First-principles data

NiReSbO<sub>7</sub> in P-3, No. 147 was studied in r²SCAN+U+rVV10, where its volume equals 13.2 Å³ per atom. Within r²SCANh, K15N16O16BrF32 in P1 is found to have a volume of 16.0 Å³ per atom. Within r²SCAN+rVV10, ordered TlInSe<sub>0.5</sub>S<sub>1.5</sub> in C2/c, No. 15 is found to have a volume of 27.9 Å³ per atom. Sc2TiO5 in P21/c was studied in DFT-r2SCAN, where its volume equals 12.5 Å³ per atom. Within DFT-r2SCAN, Tm<sub>4</sub>Ir<sub>3</sub>Pt<sub>9</sub> in Pm-3m, No. 221 is found to have a volume of 16.5 Å³ per atom. Within DFT-r2SCAN, LiNiAlBr<sub>6</sub> in P-1, No. 2 is found to have a volume of 29.5 Å³ per atom. Zn<sub>2</sub>InAsTe<sub>2</sub> in P3m1, No. 156 was studied in r²SCAN+rVV10, where its volume equals 28.2 Å³ per atom. Zr<sub>11</sub>C<sub>8</sub> in C2/m, No. 12 (spin polarization neglected) was studied in DFT-r2SCAN, where its volume equals 15.2 Å³ per atom. VCu<sub>4</sub> in I4/m, No. 87 (spin polarization neglected) was studied in DFT-r2SCAN, where its volume equals 11.9 Å³ per atom. Within DFT-r2SCAN, HfC in P63/mmc is found to have a volume of 12.5 Å³ per atom. La<sub>3</sub>Fe<sub>2</sub>Sb<sub>6</sub> in P2/c, No. 13 was studied in DFT-r2SCAN, where its volume equals 27.5 Å³ per atom. LiYC in P4<sub>2</sub>/mmc, No. 131 (spin polarization neglected) was studied in DFT-r2SCAN, where its volume equals 16.5 Å³ per atom. BaLa<sub>5</sub>AlSnO<sub>2</sub> in P4/mmm, No. 123 was studied in DFT-PBEsol, where its volume equals 25.6 Å³ per atom. ScNb<sub>3</sub>C<sub>4</sub> in Cmmm, No. 65 was studied in DFT-r2SCAN, where its volume equals 11.4 Å³ per atom. Within DFT-r2SCAN, La<sub>4</sub>Y<sub>26</sub>HgN<sub>30</sub> in I4/mmm, No. 139 is found to have a volume of 15.5 Å³ per atom. Zn<sub>3</sub>Te<sub>2</sub>Se in Cc, No. 9 was studied in r²SCAN+rVV10, where its volume equals 26.1 Å³ per atom. Within DFT (LDA), La16Al7N12 in P-3m1 is found to have a volume of 19.4 Å³ per atom. Ac16Ga8AsN23 in P2 was studied in r²SCAN+rVV10, where its volume equals 17.4 Å³ per atom. silicon ditelluride in P6<sub>3</sub>mc, No. 186 was studied in r²SCAN+rVV10, where its volume equals 27.8 Å³ per atom. Within rev-vdW-DF2, Pt<sub>2</sub>Br<sub>3</sub>F<sub>5</sub> in P2<sub>1</sub>, No. 4 is found to have a volume of 18.6 Å³ per atom. Within HSEsol, Cu<sub>2</sub>BeSiTeSe<sub>3</sub> in Pc, No. 7 is found to have a volume of 20.5 Å³ per atom. Within DFT-HSE06, Zn<sub>4</sub>Ta<sub>2</sub>O<sub>9</sub> in P-3c1, No. 165 is found to have a volume of 11.0 Å³ per atom. Within DFT-r2SCAN, Si<sub>8</sub>C<sub>6</sub>O<sub>7</sub> in P-31m, No. 162 is found to have a volume of 12.3 Å³ per atom. AgMgGe<sub>22</sub>O<sub>47</sub> in Pm, No. 6 was studied in DFT-r2SCAN, where its volume equals 9.6 Å³ per atom.